Task: estimate the GGA-PBEsol result for Sn2SiGeO8 (Pmmm) (-1% biaxial strain in the (001) plane).
Answer: computed E_g 1.21 eV